Simulation summary

ZnGa2GeN4 (space group Pc) was studied in r²SCAN, where its average volume per atom equals 11.3 Å³/atom.

NbP2 (space group C2/m) was studied in PBEsol, where its average volume per atom equals 15.6 Å³/atom.